Simulation summary

Task: estimate the HSE06@PBE result for the PbCdSSe(11$\bar{2}$0) surface (R3m) (film 6.2 angstroms in thickness).
Answer: computed bandgap energy 2.74 eV

Q: What does PBE give for a Zr$_\text{Nb}$ center (site 2 of 2) in LaYNb$_{2}$O$_{8}$ (C2) (doped with 25% zirconium)?
A: The net spin magnetisation per cell is 0.950 μ_B and the largest on-site spin moment is 0.189 μ_B.

Task: estimate the PBE+D3(BJ) result for BiSb$_{3}$SeTe$_{5}$ (Cm).
Answer: average interlayer distance d 9.913 Å

Q: What does PET-OMat-S (machine-learned potential) give for ordered Ta$_{0.5}$Nb$_{0.5}$N (P$\bar{6}$m2)?
A: The Voigt–Reuss–Hill shear modulus is 218.0 GPa, the modulus of elasticity (Hill average) is 536.4 GPa, the stiffness matrix element C11 is 615.6 GPa, the stiffness matrix element C12 is 192.0 GPa, the stiffness matrix element C13 is 151.6 GPa and the stiffness matrix element C33 is 770.8 GPa.

Task: estimate the PBEsol result for the rock-salt RbCl(001) surface (Fm$\bar{3}$m) (film 9.8 angstroms in thickness).
Answer: surface energy 0.12 J/m²

Task: estimate the SevenNet-0 (machine-learned potential) result for the TiReSi(10$\bar{1}$0) surface (P$\bar{6}$2m) (film 19.7 angstroms in thickness).
Answer: surface energy 1.94 J/m²

Task: estimate the PBE+D3(BJ) result for a Va$_\text{Bi}^{0}$ center in Bi$_{2}$Te$_{3}$ (R$\bar{3}$m) (supercell size: 35 atoms, chemical potential limit: Te-rich).
Answer: defect formation enthalpy ΔH$_{f}$ 1.97 eV

Task: estimate the LDA result for Co$_{2}$CuAu$_{3}$In$_{6}$ (P2/m) (remark: doubtful).
Answer: total magnetic moment per atom 0.00 μB/atom

Q: What does PBEsol give for the SnPtTe$_{4}$(100) surface (C2/m) (film 21.9 angstroms in thickness)?
A: The surface energy is 0.13 J/m².

Q: What does r²SCAN give for the FeO(101) surface (P4$_{2}$/mmc) (film 7.4 angstroms in thickness) (remark: not the ground state; doubtful: it includes the strain energy of another functional's geometry)?
A: The surface energy is 0.31 J/m².

Q: What does PBE give for an As$_\text{S}$ center in Cs$_{2}$Na$_{2}$TeS (P4mm) (1 of 4 replaced)?
A: The net spin magnetisation per cell is 1 μ_B and the largest on-site spin moment is 0.257 μ_B.

Task: estimate the LDA result for a neutral Ge vacancy (next to 3 Ge and 1 Si) in Ge3Si (P-1) (32-atom cell).
Answer: computed energy separation between the highest filled and lowest empty states 0.000 eV

Q: What does PBE give for AlIn3N4 (Pm-3m)?
A: The atomic volume is 12.1 A^3/atom.

Q: What does LDA give for gamma-TiAl (P4/mmm)?
A: The electronic DOS in a window of about ±0.2 eV centered on the Fermi energy is 0.940 states/eV per atom and the mean Fermi velocity ⟨v$_{F}$⟩ is 3.554 10⁵ m/s.

Q: What does PET-OMAD-S (machine-learned potential) give for a sheet of ordered GaS$_{0.5}$Se$_{0.5}$?
A: The mean in-plane stiffness (2D Young's modulus) is 70.70 N/m.

Q: What does optB86b-vdW give for Hf2TiSe6 (R-3) (remark: doubtful: it includes the strain energy of another functional's geometry)?
A: The ΔE$_{f}$ is -1.27 eV atom⁻¹.

Task: estimate the PBE result for Ba$_{2}$SnPbTi$_{4}$O$_{12}$ (Amm2) (remark: doubtful).
Answer: average electron effective mass 1.00 m_e

Task: estimate the WC result for the (110) surface of zinc-blende InSb (F-43m) (14.1 Å film).
Answer: computed min. direct gap 0.378 eV
Measurements on bulk InSb (sphalerite, F-43m) find a band gap of 0.18 eV (at Γ).

Q: What does PBE give for a sheet of NbMoS$_{4}$ (Cm) (1L nanosheet)?
A: The E$_{vac}$ − E$_{F}$ is 5.98 eV.

Task: estimate the SevenNet-l3i5 (machine-learned potential) result for SbVSe$_{4}$ (Imma).
Answer: Voigt–Reuss–Hill shear modulus 10.88 GPa, modulus of elasticity (Hill average) 29.21 GPa, Poisson's ratio (Voigt–Reuss–Hill average) 0.342, polycrystalline longitudinal sound velocity 2.922 km s⁻¹, shear sound speed (polycrystalline) 1.432 km s⁻¹ and elastic-constant Debye temperature T$_{D}$ 162.7 K

Q: What does PBEsol give for NiAgCu2 (I-4m2)?
A: The lowest zone-center optical phonon frequency (negative if imaginary) is 146.7 cm-1.

Q: What does HSE06@PBE give for the ferroelectric LiTaO$_{3}$(11$\bar{2}$0) surface (R3c) (film 10.4 angstroms in thickness)?
A: The computed bandgap energy is 5.27 eV.
In experiments on bulk LiTaO3 (R3c), the band gap is 4.8 eV.

Task: estimate the PW91 result for the double perovskite La$_{2}$CoRuO$_{6}$(010) surface (film 8.6 angstroms in thickness).
Answer: total magnetic moment per atom 0.50 μB/atom

Task: estimate the RPBE result for CdSnP$_{2}$ chalcopyrite (remark: doubtful: the gap is so narrow that the bands may be inverted).
Answer: hole effective mass (harmonic mean over directions) 0.066 m_e